gaseous SnMe2(iPr), name: isopropyldimethyltin by ωB97X-D3(BJ) → charge on the Sn atom from Hirshfeld population analysis (HPA) 0.35 e, Hirshfeld group charge of each methyl ligand -0.13 e, total Hirshfeld charge of the CH(CH₃)₂ moiety -0.09 e, Hirshfeld spin density on Sn 0.72, spin population (Hirshfeld) of each Me ligand 0.08, Hirshfeld spin population on the isopropyl ligand 0.11